Calculated properties

A neutral Li interstitial in Y6ScGaN8 (space group R-3m) (48-atom cell) was studied in r²SCAN, where its largest shift of a host atom equals 0.278 Å.

The Mg(Na) defect in Na₂LiAu₃ (space group P6₃/mmc) (sublattice concentration 1/12) was studied in optB88-vdW, where its density of states within about 0.4 eV of the Fermi level equals 0.260 states/eV per atom.

Within HSE06, a (110)-oriented film of ScPtAgZn (thickness ≈ 9 Å, Au substituted for the outermost Ag) (remark: doubtful) is found to have a density of states within about 0.2 eV of the Fermi level of 0.358 states/eV per atom.

Within HSE06, a (100)-oriented surface of CaNbO₃ (space group Pnma) (5.6 Å thick) is found to have a density of states within about 0.2 eV of the Fermi level of 0.319 states/eV per atom.